DFT results

r2SCAN predicts that a (101)-oriented surface of Tl3B3S10 (space group P-1, #2) (outermost layer Tl, subsurface 2 Tl) has a tensile surface stress averaged over directions of 0.2 N/m. r2SCAN predicts that BaCoS2 (space group P-1, #2) has a nearest neighbours (Co–S) of 2.28 Å and a nearest neighbours (Ba–S) of 3.12 Å. r2SCAN predicts that a (100)-oriented surface of TiTa3B4 (space group Pmm2, #25) (outermost layer Ta2B2, subsurface TiTaB2) has a work function of 3.7 eV. r2SCAN gives a Va_Sm^{0} center in SmMoO4Cl (space group C2/m, #12) (in the samarium-rich limit) a defect formation energy of 13.5 eV.